According to Stillinger-Weber (force field), CdZn2Te2Se (P3m1) has a Hill shear modulus of 23.55 GPa, a Young's modulus E in the Hill approximation of 61.87 GPa, an elastic stiffness coefficient c11 of 83.76 GPa, an elastic stiffness coefficient c12 of 38.96 GPa, an elastic stiffness coefficient c13 of 38.54 GPa and an elastic stiffness coefficient c33 of 100.4 GPa. At the HSE06@PBE level, cubic CdTe (110) (6.9-Å-thick slab) shows an E_vac − E_VBM of 5.66 eV. In experiments on the (110) surface of CdTe (F-43m), the ionisation energy is 5.79 eV (single crystal, (110) face, 1x1 surface). According to LDA, InTe (10-10) (P63/mmc) (15.0-Å-thick slab) (remark: doubtful: it includes the strain energy of another functional's geometry) has a surface energy of 0.43 J m-2. At the revPBE level, a (001) film of AlN (about 10 Å thick, with Sc for the outermost Al) shows an E_vac − E_VBM of 2.28 eV.